Calculated properties

MS-PBEl gives TaNb2Mn3 (space group P4/mmm) a theoretical band gap of 0.00 eV.